DFT results

At the dielectric-dependent range-separated hybrid r2SCAN level, OH on Se's site in free-standing monolayer WSe2 (2H) under 2% biaxial compression shows a thermodynamically stable charge state with the Fermi level at mid-gap of 1 e, a highest thermodynamically stable charge state of 1 e and a most negative stable charge state of -1 e.

At the optB88-vdW on rev-vdW-DF2 geometries level, an ordered monolayer of the aminosilane C12H29NSi (O-H* + R-SiMe2(NMe2) → O-SiMe2R* + HNMe2, R = octyl) on Si(111), with one OH on each top Si atom (2.23 molecules per nm², 2 per cell) (remark: this kind of calculation missed its lab check; such changes were mostly too negative) shows a change in work function after coating, taken as the vacuum-level step with band bending neglected of -0.08 eV.

At the PBEsol level, randomly placed Re atoms on Al sites in RuAl in Pm-3m (2.8 per 100 lattice sites, or 6% of the Al sites) shows a r.m.s. atomic displacement √⟨u²⟩ relative to the lattice sites of 0.03 Å and a largest principal lattice strain in any cell vs. the perfect crystal at the same volume (±2 points) of 0.1 %.

At the r2SCAN+rVV10 level, a C atom (bonded to O and 2 C, and to N of the surface; one of 2 alike) of intact adsorbed hexafluoroacetylacetone (enol) on beta-Si3N4 (0001) (clean surface) (coverage 0.67 per nm²) (remark: the surface is metastable, as it has a lower form; at best metastable, as a reacted form is lower) shows a C-O bond distance of 1.47 Å, a shortest C–C bond of 1.55 Å, a longest C-C bond distance of 1.56 Å, an adsorbate–surface C–N bond length of 1.45 Å and a height z (z = 0 at the top heavy atom of the adsorbate-free surface) of 1.0 Å.

At the HSE06-D3(BJ)//r2SCAN+rVV10 level, the reaction Ba(C2H5)2* → Ba vacancy + Ba(C2H5)2(g) at a top Ba atom (originally bonded to 7 F) on BaF2 surface with (111) orientation (1.48 nm² cell) (remark: not checked against measurements) shows an energy required for desorption of the etch product of 5.34 eV.

At the r2SCAN ΔSCF on HSE06 geometries level, an O atom (bonded to 2 Si at 1.66 Å with an angle of 157°; 1.4 Å from the defect's centre; 0.3 Å into the Si0.75Ge0.25 from the Si0.75Ge0.25/SiO2 interface at the channel's upper face) at a Si vacancy (charge -2; 1.7 Å into the Si0.75Ge0.25 from the Si0.75Ge0.25/SiO2 interface at the channel's upper face) in a stack of HfO2/SiO2 on Si0.75Ge0.25(001) pseudomorphically strained to Si (remark: atoms' shifts narrowly missed their lab check; one small model of the interface; the alloy is an ordered stand-in; atoms move off their sites) shows an O 1s chemical shift relative to the same atom in the absence of the defect of -0.87 eV.

According to HSE06+rVV10 on r2SCAN+rVV10 geometries, one Re atom on defect-free freestanding single-layer 1T-PtS2 (remark: the same calculation in r2SCAN+rVV10 missed its lab check; may not be converged; at its deepest site the atom has taken the place of one Pt, which it pushed off) has an Eb at the lowest-energy site, relative to the free atom (positive = bound) of 4.33 eV.

According to rev-vdW-DF2//r2SCAN+rVV10, NH2 on the (101) surface of α-cristobalite SiO2 carrying 4.9 OCH3 groups per nm² (coverage 0.61 per nm², intact) (remark: not checked against measurements; at best metastable, as a reacted form is lower in r2SCAN+rVV10) has an adsorption energy, negative when adsorption is favourable of -0.26 eV.